Calculated properties

According to r2SCAN, Sr2Pt9Al16 in Immm has a states at Fermi level with spin-orbit coupling of 0.30 per eV per atom.